Relaxed structures from a DFT study of these cases:
- the sublimation Al2(CH2SiMe3)4(OiPr)2(s) → Al2(CH2SiMe3)4(OiPr)2(g) (CH2SiMe3 has SMILES C[Si](C)(C)[CH2-]); molecular crystal, hypothetical packing copied from the In analogue
- the sublimation 1/2 Al2(CH2SiMe3)4(OiPr)2(s) → AlC11H29OSi2(g) (CH2SiMe3 has SMILES C[Si](C)(C)[CH2-]); molecular crystal, hypothetical packing copied from the In analogue
- solid Al2(CH2SiMe3)4(OiPr)2 (CH2SiMe3 has SMILES C[Si](C)(C)[CH2-]); molecular crystal, hypothetical packing copied from the In analogue
- gaseous Al2(CH2SiMe3)4(OiPr)2 (CH2SiMe3 has SMILES C[Si](C)(C)[CH2-]); hypothetical packing copied from the In analogue
- gaseous AlC11H29OSi2, the monomer of Al2(CH2SiMe3)4(OiPr)2 (CH2SiMe3 has SMILES C[Si](C)(C)[CH2-]); hypothetical packing copied from the In analogue

They can include metastable forms, forms that only their symmetry keeps from distorting, and reference structures, such as a clean host or a free molecule. Many lattices were held, and may come from another functional.

The crystal (AlC11H29OSi2), relaxed in rev-vdW-DF2 with the lattice free:
{"group": "P-1", "cell": {"a": 9.375, "b": 10.051, "c": 18.782, "alpha": 96.92, "beta": 90.84, "gamma": 108.72}, "sites": [["Al", "2i", 0.1715, 0.8475, 0.6695], ["Al", "2i", 0.2607, 0.063, 0.7885], ["C", "2i", 0.03, 0.2943, 0.3547], ["C", "2i", 0.0369, 0.2625, 0.9968], ["C", "2i", 0.105, 0.0751, 0.5771], ["C", "2i", 0.1242, 0.0949, 0.8631], ["C", "2i", 0.1536, 0.2645, 0.684], ["C", "2i", 0.1561, 0.2888, 0.2029], ["C", "2i", 0.1857, 0.714, 0.2225], ["C", "2i", 0.1945, 0.139, 0.6481], ["C", "2i", 0.2095, 0.7636, 0.4529], ["C", "2i", 0.2337, 0.1137, 0.3108], ["C", "2i", 0.2486, 0.5387, 0.541], ["C", "2i", 0.2578, 0.6355, 0.7618], ["C", "2i", 0.2863, 0.7949, 0.8794], ["C", "2i", 0.2866, 0.4131, 0.9046], ["C", "2i", 0.3129, 0.787, 0.7995], ["C", "2i", 0.3276, 0.1946, 0.0023], ["C", "2i", 0.3361, 0.9233, 0.1205], ["C", "2i", 0.3365, 0.6164, 0.0939], ["C", "2i", 0.3459, 0.8529, 0.6102], ["C", "2i", 0.3712, 0.4374, 0.3323], ["C", "2i", 0.4705, 0.181, 0.7755], ["C", "2i", 0.4749, 0.2433, 0.5095], ["H", "2i", 0.0168, 0.961, 0.4146], ["H", "2i", 0.0189, 0.4007, 0.3533], ["H", "2i", 0.0291, 0.1123, 0.834], ["H", "2i", 0.0324, 0.2335, 0.693], ["H", "2i", 0.0328, 0.8397, 0.9875], ["H", "2i", 0.038, 0.6942, 0.032], ["H", "2i", 0.059, 0.1976, 0.18], ["H", "2i", 0.059, 0.2912, 0.4119], ["H", "2i", 0.0738, 0.994, 0.8854], ["H", "2i", 0.0774, 0.6848, 0.1908], ["H", "2i", 0.0828, 0.3356, 0.0465], ["H", "2i", 0.0927, 0.7456, 0.469], ["H", "2i", 0.1282, 0.155, 0.5397], ["H", "2i", 0.1316, 0.386, 0.194], ["H", "2i", 0.1332, 0.5151, 0.5598], ["H", "2i", 0.1366, 0.585, 0.7689], ["H", "2i", 0.1366, 0.9849, 0.5513], ["H", "2i", 0.1372, 0.0214, 0.2881], ["H", "2i", 0.1661, 0.7437, 0.8879], ["H", "2i", 0.1807, 0.3494, 0.6495], ["H", "2i", 0.1861, 0.6222, 0.2493], ["H", "2i", 0.1895, 0.8012, 0.265], ["H", "2i", 0.1994, 0.4437, 0.877], ["H", "2i", 0.2041, 0.6917, 0.4029], ["H", "2i", 0.2169, 0.3081, 0.7361], ["H", "2i", 0.2266, 0.8921, 0.0899], ["H", "2i", 0.2292, 0.5884, 0.0617], ["H", "2i", 0.2429, 0.4671, 0.4909], ["H", "2i", 0.2545, 0.1033, 0.3675], ["H", "2i", 0.2546, 0.2858, 0.172], ["H", "2i", 0.2547, 0.8732, 0.44], ["H", "2i", 0.2634, 0.1072, 0.0313], ["H", "2i", 0.2763, 0.6312, 0.7038], ["H", "2i", 0.3165, 0.1731, 0.6388], ["H", "2i", 0.319, 0.5129, 0.5812], ["H", "2i", 0.3201, 0.9056, 0.9055], ["H", "2i", 0.3201, 0.5731, 0.7846], ["H", "2i", 0.3343, 0.1087, 0.2822], ["H", "2i", 0.3368, 0.5218, 0.1181], ["H", "2i", 0.3415, 0.0155, 0.16], ["H", "2i", 0.3415, 0.499, 0.9482], ["H", "2i", 0.3529, 0.7409, 0.9062], ["H", "2i", 0.3549, 0.5399, 0.3272], ["H", "2i", 0.372, 0.4061, 0.8659], ["H", "2i", 0.3852, 0.2858, 0.043], ["H", "2i", 0.3962, 0.9628, 0.5974], ["H", "2i", 0.4014, 0.27, 0.4711], ["H", "2i", 0.4044, 0.4388, 0.3891], ["H", "2i", 0.415, 0.1608, 0.9741], ["H", "2i", 0.4205, 0.1313, 0.517], ["H", "2i", 0.4248, 0.9588, 0.0825], ["H", "2i", 0.4285, 0.6394, 0.057], ["H", "2i", 0.4332, 0.838, 0.646], ["H", "2i", 0.4349, 0.8343, 0.7919], ["H", "2i", 0.464, 0.283, 0.761], ["H", "2i", 0.4668, 0.4312, 0.2999], ["H", "2i", 0.4791, 0.3093, 0.5613], ["H", "2i", 0.4955, 0.1261, 0.7245], ["O", "2i", 0.1665, 0.0307, 0.6961], ["O", "2i", 0.2362, 0.8705, 0.7662], ["Si", "2i", 0.1942, 0.2837, 0.3012], ["Si", "2i", 0.1945, 0.2395, 0.9402], ["Si", "2i", 0.331, 0.7299, 0.5252], ["Si", "2i", 0.3531, 0.7704, 0.1652]]}

A free molecule (2 Al, 22 C, 58 H, 2 O and 4 Si atoms), relaxed in rev-vdW-DF2:
88
pbc="F F F"
H -1.059 4.223 0.951
H -1.917 3.178 -0.215
H -0.175 3.535 -0.426
H -1.766 2.675 2.918
H -2.677 1.697 1.73
H -1.464 0.928 2.792
H 1.892 -2.387 -3.625
H 0.2 -1.815 -3.571
H 1.555 -0.658 -3.4
H 1.403 -4.045 -1.704
H -0.292 -3.48 -1.658
H 0.713 -3.443 -0.18
H 0.344 2.289 1.674
H 2.202 -1.726 -1.234
H 1.686 5.091 -3.658
H 0.323 4.114 -3.068
H 1.415 4.92 -1.912
H 2.715 2.691 -5.346
H 1.356 1.695 -4.779
H 3.032 1.119 -4.584
H 4.579 4.148 -3.43
H 4.977 2.605 -2.636
H 4.397 3.976 -1.667
H -3.725 -1.856 -2.866
H -2.233 -1.707 -3.82
H -2.146 -1.794 -2.041
H -4.793 0.468 -1.194
H -3.926 2.017 -1.096
H -3.251 0.566 -0.31
H -4.897 0.621 -4.251
H -3.407 0.829 -5.204
H -4.029 2.175 -4.224
H -0.453 -4.819 3.603
H -0.484 -4.82 1.827
H 0.562 -3.672 2.701
H -3.543 -4.563 3.585
H -4.331 -3.232 2.705
H -3.529 -4.538 1.805
H -1.833 -2.513 5.197
H -2.703 -1.228 4.331
H -0.925 -1.241 4.352
H 1.795 1.178 5.19
H 0.297 0.79 4.32
H 1.502 1.879 3.586
H 2.522 -1.74 5.572
H 2.658 -2.856 4.196
H 1.058 -2.296 4.731
H 4.508 0.186 4.349
H 4.704 -0.882 2.938
H 4.271 0.826 2.705
H 2.73 0.852 -1.486
H 2.161 2.208 -0.525
H -0.71 1.052 -3.794
H -1.319 2.389 -2.828
H -1.927 -2.425 0.325
H -2.559 -1.085 1.271
H 2.056 -1.955 1.5
H 2.31 -0.287 1.013
O -0.462 0.954 0.316
O 0.304 -0.92 -1.023
C -0.964 3.331 0.314
C -1.696 1.834 2.212
C 1.206 -1.672 -3.147
C 0.722 -3.296 -1.272
C -0.626 2.118 1.168
C 1.186 -1.894 -1.642
C 1.374 4.382 -2.874
C 2.385 2.011 -4.543
C 4.274 3.453 -2.63
C -2.726 -1.391 -2.886
C -3.791 0.927 -1.198
C -3.895 1.081 -4.248
C -0.421 -4.168 2.715
C -3.459 -3.905 2.705
C -1.817 -1.884 4.292
C 1.377 0.966 4.192
C 2.103 -1.985 4.582
C 4.107 -0.052 3.35
C 1.999 1.687 -1.492
C -1.169 1.29 -2.812
C -1.723 -1.81 1.225
C 1.693 -0.922 1.686
Si 2.496 2.863 -2.862
Si -2.863 0.489 -2.782
Si -1.845 -2.927 2.718
Si 2.275 -0.507 3.423
Al 0.184 0.894 -1.438
Al -0.077 -0.806 0.814

A free molecule (2 Al, 22 C, 58 H, 2 O and 4 Si atoms), relaxed in rev-vdW-DF2:
88
pbc="F F F"
H -4.072 0.972 1.449
H -2.947 -0.256 2.093
H -3.462 -0.307 0.378
H -2.482 2.869 2.206
H -1.393 1.63 2.892
H -0.774 2.826 1.717
H 2.328 -3.387 -2.218
H 1.898 -3.385 -0.484
H 0.63 -3.201 -1.733
H 3.556 -1.447 -0.068
H 3.417 0.048 -1.039
H 3.994 -1.451 -1.8
H -2.286 1.853 -0.045
H 1.612 -1.005 -2.414
H -2.658 -5.253 -2.709
H -1.148 -4.417 -3.123
H -1.581 -4.685 -1.415
H -4.328 -3.341 -4.398
H -2.851 -2.472 -4.881
H -4.211 -1.58 -4.165
H -5.045 -3.69 -1.452
H -4.907 -1.948 -1.131
H -3.985 -3.114 -0.146
H -1.786 -4.248 3.999
H -0.518 -5.218 3.218
H -0.164 -4.343 4.727
H 2.231 -2.918 3.421
H 2.052 -2.054 1.873
H 1.94 -3.833 1.925
H 0.013 -1.291 4.762
H -1.588 -1.119 4.01
H -0.166 -0.329 3.276
H 5.367 3.11 0.677
H 5.081 1.356 0.722
H 4.225 2.37 -0.465
H 4.752 3.437 3.631
H 3.23 2.826 4.325
H 4.479 1.684 3.784
H 1.57 4.467 2.199
H 2.022 4.359 0.482
H 3.138 5.1 1.652
H -2.265 3.054 -3.514
H -2.174 1.823 -2.235
H -1.25 1.609 -3.733
H 0.035 5.125 -0.541
H -1.345 4.068 -0.179
H -1.457 5.252 -1.497
H 1.552 4.856 -3.257
H 1.081 3.602 -4.426
H -0.006 4.976 -4.109
H -1.002 -1.284 -2.744
H -2.366 -0.44 -2.04
H -0.927 -3.68 0.619
H -2.197 -2.736 1.382
H 2.428 0.285 1.968
H 1.215 1.408 2.562
H 2.042 2.687 -1.329
H 1.381 1.412 -2.345
O -0.873 0.439 0.482
O 0.95 -0.849 -0.457
C -3.189 0.359 1.212
C -1.639 2.198 1.982
C 1.665 -2.939 -1.463
C 3.29 -1.045 -1.058
C -2.017 1.257 0.847
C 1.865 -1.431 -1.423
C -1.987 -4.433 -2.408
C -3.644 -2.524 -4.117
C -4.339 -2.893 -1.166
C -0.708 -4.283 3.77
C 1.683 -2.906 2.464
C -0.513 -1.236 3.795
C 4.592 2.333 0.573
C 3.991 2.644 3.548
C 2.411 4.284 1.509
C -1.585 2.357 -2.997
C -0.779 4.54 -0.997
C 0.699 4.271 -3.638
C -1.771 -1.37 -1.949
C -1.114 -2.718 1.14
C 1.926 1.244 1.728
C 1.121 2.098 -1.51
Si -2.911 -2.786 -2.397
Si -0.177 -2.778 2.761
Si 3.208 2.603 1.831
Si -0.124 3.289 -2.251
Al -0.841 -1.303 -0.204
Al 0.882 0.947 0.079

A free molecule (1 Al, 11 C, 29 H, 1 O and 2 Si atoms), relaxed in rev-vdW-DF2:
44
pbc="F F F"
H -1.033 4.538 -0.32
H -2.338 3.35 -0.617
H -1.435 3.319 0.922
H 0.137 3.762 -2.508
H -1.167 2.569 -2.783
H 0.534 2.033 -2.707
H 0.644 2.684 -0.303
H 1.311 -0.82 4.543
H 0.117 -1.063 3.25
H 1.621 -2.009 3.257
H 1.349 2.261 3.855
H 0.168 1.973 2.559
H 1.704 2.789 2.195
H 3.977 0.64 4.021
H 4.407 1.18 2.38
H 4.379 -0.556 2.765
H -3.296 -1.297 -3.287
H -3.9 -1.282 -1.613
H -2.7 -0.074 -2.128
H -0.395 -2.332 -3.912
H 0.731 -2.627 -2.569
H 0.172 -0.972 -2.929
H -2.491 -4.325 -2.853
H -3.024 -4.258 -1.156
H -1.363 -4.759 -1.546
H 2.402 0.683 0.026
H 2.377 -1.054 0.421
H -1.974 -1.699 0.657
H -0.489 -2.662 0.473
O -0.789 1.19 -0.539
Al 0.01 -0.213 0.039
C -1.346 3.494 -0.161
C -0.199 2.738 -2.284
C -0.347 2.524 -0.781
C 1.197 -1.013 3.464
C 1.245 1.985 2.793
C 3.871 0.404 2.95
C -3.005 -1.126 -2.238
C -0.141 -2.03 -2.883
C -2.173 -4.068 -1.83
C 1.874 -0.088 0.617
C -1.071 -1.833 0.033
Si 2.058 0.319 2.442
Si -1.61 -2.273 -1.715

A free molecule (1 Al, 11 C, 29 H, 1 O and 2 Si atoms), relaxed in rev-vdW-DF2:
44
pbc="F F F"
H 0.502 1.536 3.489
H 1.701 0.757 2.419
H 2.042 2.367 3.112
H -0.518 4.171 0.964
H 0.706 4.418 2.24
H -0.826 3.575 2.617
H 1.352 2.542 0.713
H 0.403 -2.058 -1.97
H 0.532 -1.589 -3.68
H 1.874 -2.446 -2.888
H 3.633 -0.948 -0.731
H 2.145 -0.632 0.184
H 3.214 0.717 -0.266
H 3.875 -0.241 -3.718
H 3.558 1.464 -3.316
H 2.57 0.644 -4.545
H -4.481 -2.683 0.25
H -3.123 -3.617 -0.417
H -3.523 -3.741 1.313
H -0.155 -2.827 0.297
H -0.611 -3.042 2
H 0.125 -1.514 1.476
H -2.906 -1.329 3.24
H -3.911 -0.285 2.206
H -2.226 0.177 2.558
H 0.959 2.233 -1.842
H -0.073 1.313 -2.964
H -2.165 -0.982 -1.581
H -3.177 0.141 -0.657
O -0.428 1.498 0.999
Al -0.728 0.827 -0.55
C 1.25 1.72 2.701
C -0.049 3.717 1.85
C 0.581 2.375 1.496
C 1.097 -1.679 -2.738
C 2.795 -0.241 -0.616
C 3.078 0.508 -3.577
C -3.462 -3.044 0.461
C -0.577 -2.311 1.176
C -2.891 -0.677 2.352
C 0.495 1.244 -2.017
C -2.223 -0.421 -0.63
Si 1.861 -0.028 -2.242
Si -2.296 -1.608 0.83
